SevenNet-l3i5 (machine-learned potential) gives a neutral fluorine vacancy (V_F) (site 1 of 3) in a sheet of Ge2SnF8 (33-atom host supercell, chemical potentials taken from the elemental phases) a defect formation enthalpy ΔH_f of 3.22 eV.
HSE06 hybrid DFT gives Sn substituting for In (next to 2 As and 2 P) in In3Ga2P4As (I-4m2) (1 in 9) (remark: doubtful: it includes the strain energy of another functional's geometry) an energy of substitution of 1.60 eV.
r2SCAN meta-GGA gives calcium-site cadmium (Cd_Ca) in CaAl4 (I4/mmm) (sublattice concentration 1/9) an energy of substitution of 2.31 eV.
r2SCAN+rVV10 predicts that the (110) facet of YMoN3 (P2_1/m) (film thickness 6.0 Å) has an electron affinity of 3.82 eV.